First-principles data

At the r2SCAN+SOC level, SrZrF6 in Cmme shows a valence-band spin-splitting energy of 0.00 meV, a valence-band spin-splitting strength αv of 0.00 eV Å, a magnitude of the conduction-band spin splitting of 0.00 meV and a conduction-band spin-splitting constant α of 0.00 eV Å.
According to r2SCAN meta-GGA, hexagonal Ga3AgY3Ge2 in #189 has a 4d orbital population per Y atom (occupied states) of 2.1, an yttrium 4d band centre (filled states only, Fermi level at zero) of -2.67 eV, a 4d orbital population per Ag atom (occupied states) of 9.7, a silver 4d band centre (filled states only, Fermi level at zero) of -5.96 eV, a 4s orbital population per Ga atom (occupied states) of 1.2 and a gallium 4s band centre (filled states only, Fermi level at zero) of -6.57 eV.
According to r2SCAN meta-GGA, MnP-type PtGe in Pnma has a L* of 76, a CIELAB a* (+ red, − green) of -1, a b* of -4 and a chroma (C*ab) of 4.
According to r2SCAN meta-GGA, Y2Ga3Si in Pmm2 has an unscreened Drude plasma energy of 4.09 eV, a smallest eigenvalue of the unscreened plasma frequency tensor of 3.69 eV, a first (lowest) plasmon energy of 14.59 eV, a solar energy absorption of an opaque layer of 47 %, a luminous transmittance of a 10 nm thick film of 19 % and a hyperbolic window width of 0.00 eV.